First-principles data

tetragonal chromium antimonide (Cr$_{31}$Sb) (I$\bar{4}$m2) was studied in r²SCAN+rVV10, where its N(E) within ~0.4 eV of E$_F$ equals 0.773 states/eV per atom.
rhombohedral KBiSSe (R3m) was studied in PET-OMAD-S+D3(BJ) (machine-learned potential), where its lowest q = 0 optical phonon frequency ν$_{opt}$ (minus sign if imaginary) equals 79.33 cm⁻¹.
Within GGA-PBEsol, tetragonal Ti$_2$Pt$_2$InBi intermetallic (I$\bar{4}$2d) is found to have a lowest q = 0 optical phonon frequency ν$_{opt}$ (minus sign if imaginary) of 66.49 cm⁻¹.
W substituting for Nb (site 4 of 4) in ZrTaNb4N6 (P3m1) (1 in 16) was studied in r²SCAN+SOC (remark: doubtful: it includes the strain energy of another functional's geometry), where its substitution energy E$_{sub}$ equals 2.4 eV.
A Bi$_{\mathrm{Fe}}$ center in orthorhombic lithium iron bromide (Li$_2$FeBr$_4$) (Cmmm) (substituted fraction x = 1/4) was studied in HSE (remark: doubtful), where its computed maximum bandgap in the neighbourhood of the Fermi energy equals 1.550 eV.
A Na$_{\mathrm{Mg}}$ (q = 0) center in tetragonal potassium sodium magnesium phosphide (KNaMg$_2$P$_2$) (P4mm) (24 atoms per supercell) was studied in PBE0-1/3, where its computed maximum bandgap in the neighbourhood of the Fermi energy equals 1.878 eV, its computed electronic gap between occupied and empty levels equals 0.000 eV, its M$_{tot}$ per cell equals 1 Bohr magnetons and its maximum site-projected spin moment equals 0.179 Bohr magnetons.
Within r²SCAN, Ge substituting for Ga (site 2 of 2) in Ga4Al3Sb7 (R3) (1 in 8) is found to have a cell length a of 11.55 Å, a unit cell dimension c of 10.68 Å, an average distance from the dopant site to its 4 nearest neighbors of 2.725 Å and a relative change in mean atomic volume of 0.977 %.
The (10-10) surface of La3In2Ga (P-3m1) (4.7 Å film) was studied in LDA, where its vacuum work function equals 3.3 eV.